{"compound": "clean p(2×2)-reconstructed Si(100) surface with asymmetric dimers compared with amorphous HfO₂ bearing 6.7 OH groups per nm²", "system": "initial uptake of SiH3Cl with no inhibitor, precursor at 10 Pa", "method": "transition-state theory on rev-vdW-DF2//r²SCAN+rVV10 (no better than guessing on published processes)", "remark": "this method missed its lab check on sticking probabilities; first steps on ideal surfaces, not a film's selectivity; one patch of a glass that a learned potential made; the limits are for a further step that takes 1 s or no time; this approach missed its lab check on selectivity; uptake on HfO2 may be too low", "lower bound on log10 of the uptake rate on bare silicon relative to HfO₂ at 400 °C": -0.2, "lower bound on log10 of the uptake rate on bare silicon relative to HfO₂ at 500 °C": -0.3, "lower bound on log10 of the uptake rate on bare silicon relative to HfO₂ at 600 °C": -1.2, "upper bound on log10 of the ratio of the uptake rate on bare Si to that on HfO₂ at 400 °C": 5.0, "upper bound on log10 of the ratio of the uptake rate on bare Si to that on HfO₂ at 500 °C": 4.3, "upper bound on log10 of the ratio of the uptake rate on bare Si to that on HfO₂ at 600 °C": 4.0}